First-principles data

r2SCAN gives Co1 Ga1 Ni2 (P4/mmm, tetragonal) (-1% isotropic strain within the (001) plane) a wavenumber of the lowest-lying optical phonon at the Brillouin zone centre (negative if imaginary) of 170.4 1/cm.

vdW-DF3-opt2 gives Al1 B2 N3 (P6_3/m, hexagonal) a CBM effective mass of 0.40 m0.

LDA gives 1T-Lu2CCl2 (P-3m1, trigonal) a c13 of 13.30 GPa, a c33 of 47.47 GPa, a c44 of 9.33 GPa and an isotropic Poisson ratio (VRH) of 0.254.

vdW-DF-cx predicts that Ca4 Te5 Zn1 (R-3m, rhombohedral) has a hole effective mass (harmonic mean over directions) of 0.329 m0.